[hybrid DFT (HSE06)] IrRhZnAl (space group F-43m): calculated band gap E_g = 0.00 eV
[DFT (PBEsol)] RhNi3Si2 (110) (space group Pmc2_1), film thickness 9.6 Å: D(E) averaged from about 0.2 eV below to about 0.2 eV above E_F = 0.562 states/eV per atom
[DFT (r2SCAN)] Rb2MgFeH6 (space group P-3m1), (11-20) surface, 9.0 Å film: conduction band minimum below the vacuum level = 1.74 eV
[SevenNet-l3i5 (machine-learned potential)] V2MoSi (space group P4_2/mmc), Cr incorporated on the vanadium sublattice, site fraction 1/16: substitutional energy = 0.00 eV
[DFT (r2SCAN)] ordered Mg0.25Hg0.75Te (11-20) (space group R3m), film thickness 11.5 Å: calculated lowest direct bandgap = 0.994 eV
[DFT (r2SCAN)] TlCdZrF7 (space group Cmcm), In incorporated on the Cd sublattice, site fraction 1/4: total magnetization of the cell = 1 Bohr magnetons, highest spin magnetic moment among all atomic sites = 0.311 Bohr magnetons
[TPSS] Cr2Fe4AlGa (space group P-4m2): magnetic moment per atom = 1.67 μ_B/atom
[r2SCAN+SOC] Nb5SiAs2 (space group I4/mcm) (remark: doubtful: it includes the strain energy of another functional's geometry): formation energy = -0.70 eV atom⁻¹
[PET-OMat-S (machine-learned potential)] La3GeS2 (001) (space group Immm), film thickness 12.5 Å: surface energy σ = 0.72 J/m²
[r2SCAN+rVV10] Co5Ni2 (space group C2/m) (remark: doubtful: it includes the strain energy of another functional's geometry): formation energy = -0.02 eV atom⁻¹
[DFT (PBEsol)] Pt7Ni4 (space group P-1): D(E) averaged from about 0.4 eV below to about 0.4 eV above E_F = 1.480 states/eV per atom, spin polarization ratio near the Fermi energy = -33.40 %, VRH shear modulus G = 87.50 GPa, Young's modulus (Voigt–Reuss–Hill average) = 235.7 GPa, highest spin magnetic moment among all atomic sites = 0.752 Bohr magnetons, VRH Poisson's ratio = 0.347
[PET-OMat-S (machine-learned potential)] Sr2Pt3Al4Ge (space group P-4m2), Pb substituting for Ge, 1 in 4: substitutional energy = 0.91 eV